DFT results

Sn₅MnCl₁₂ (C2/m) by r2SCAN+U+rVV10 → occupation n_3d per Mn atom 5.2, occupied Mn 3d band center relative to the valence band maximum -3.11 eV, occupation n_5s per Sn atom 2.0, occupied Sn 5s band center relative to the valence band maximum -4.53 eV, occupation n_5p per Sn atom 1.3, occupation n_3p per Cl atom 5.5
VHf₅Si₄ (P4/m) by r2SCAN → occupation n_5d per Hf atom 3.2, occupied Hf 5d band centre relative to EF -2.24 eV, occupation n_3d per V atom 3.8, occupied V 3d band centre relative to EF -1.48 eV, occupation n_3p per Si atom 3.0, occupied Si 3p band centre relative to EF -3.44 eV
C₆H₁₈Cl₂N₂O₂Zn (P2₁) by r2SCAN+rVV10 → occupation n_2p per C atom 3.1, occupied C 2p band center relative to the valence band maximum -4.90 eV, occupation n_2p per O atom 4.8, occupied O 2p band center relative to the valence band maximum -1.83 eV, occupation n_3p per Cl atom 5.7, occupied Cl 3p band center relative to the valence band maximum -1.19 eV
BaAgCrSe3 (P21/m) by r2SCAN → occupation n_4p per Se atom 4.9, occupied Se 4p band center relative to the valence band maximum -2.84 eV
Pt₃PdLa₂Sb₄ (P4̄m2) by r2SCAN → occupation n_5d per Pt atom 9.1, occupied Pt 5d band centre relative to EF -3.89 eV, occupation n_5s per Sb atom 1.6, occupied Sb 5s band centre relative to EF -10.10 eV, occupation n_5p per Sb atom 3.4, occupied Sb 5p band centre relative to EF -4.03 eV
NpZnKS₃ (Cmcm) by r2SCAN+rVV10 → occupation n_3p per K atom 6.0, occupied K 3p band center relative to the valence band maximum -14.85 eV, occupation n_3d per Zn atom 10, occupied Zn 3d band center relative to the valence band maximum -8.19 eV, occupation n_6d per Np atom 2.0, occupation n_5f per Np atom 4.2
HfCrNaS₄ (P2/m) by r2SCAN → occupation n_3d per Cr atom 4.7, occupied Cr 3d band center relative to the valence band maximum -2.01 eV, occupation n_5d per Hf atom 2.6, occupation n_3p per S atom 4.7, occupied S 3p band center relative to the valence band maximum -2.55 eV
Ga₃ZrSc (Cmcm) by r2SCAN → occupation n_3d per Sc atom 1.9, occupied Sc 3d band centre relative to EF -1.80 eV, occupation n_4d per Zr atom 3.1, occupied Zr 4d band centre relative to EF -1.66 eV, occupation n_4s per Ga atom 1.0, occupied Ga 4s band centre relative to EF -7.25 eV
ErCu(TeO3)2Br (P21/c) by r2SCAN+U → occupation n_5p per Te atom 1.9, occupied Te 5p band center relative to the valence band maximum -4.53 eV, occupation n_4p per Br atom 5.6, occupied Br 4p band center relative to the valence band maximum -0.83 eV, occupation n_2p per O atom 5.0, occupied O 2p band center relative to the valence band maximum -3.14 eV
Co₂ScB₄ (Immm) by r2SCAN → occupation n_3d per Sc atom 2.0, occupied Sc 3d band centre relative to EF -3.59 eV, occupation n_3d per Co atom 7.7, occupied Co 3d band centre relative to EF -2.38 eV, occupation n_2p per B atom 2.6, occupied B 2p band centre relative to EF -4.68 eV
Sn₂In₄Sr₃ (C2/m) by r2SCAN → occupation n_5s per In atom 1.2, occupied In 5s band centre relative to EF -6.05 eV, occupation n_5p per In atom 2.4, occupied In 5p band centre relative to EF -2.78 eV, occupation n_5s per Sn atom 1.4, occupied Sn 5s band centre relative to EF -7.67 eV
Sc₃P₂S (Immm) by r2SCAN → occupation n_3d per Sc atom 1.8, occupied Sc 3d band centre relative to EF -3.49 eV, occupation n_3p per P atom 4.1, occupied P 3p band centre relative to EF -3.37 eV, occupation n_3p per S atom 4.8, occupied S 3p band centre relative to EF -5.09 eV
Au₄Y₃La₂ (P2₁/c) by r2SCAN → occupation n_5d per Au atom 9.5, occupied Au 5d band centre relative to EF -5.11 eV
Sc2Au6Zn (P42/mnm) by r2SCAN → occupation n_3d per Sc atom 2.0, occupied Sc 3d band centre relative to EF -2.90 eV, occupation n_5d per Au atom 9.7, occupied Au 5d band centre relative to EF -4.96 eV, occupation n_3d per Zn atom 10, occupied Zn 3d band centre relative to EF -7.72 eV
Al₂Ru₂YB (P4/mmm) by r2SCAN → occupation n_2p per B atom 2.3, occupied B 2p band centre relative to EF -3.89 eV
Sc5Co5Ga (Cmcm) by r2SCAN → occupation n_4p per Ga atom 2.7, occupied Ga 4p band centre relative to EF -2.97 eV